Calculated properties

[PBE] orthorhombic Sc₂In₂AlN₅ [Imm2], neutral point defect Sc_In (site 2 of 2), 30 atoms per supercell, pure elements as reference (remark: doubtful: it includes the strain energy of another functional's geometry): formation enthalpy = -5.1 eV
[MACE-MPA-0+D3(BJ) (machine-learned potential)] tetragonal Li₂InAlS₄ [I-4], neutral point defect V_Li (site 2 of 2), 32 atoms per supercell, pure elements as reference: formation enthalpy = 3.3 eV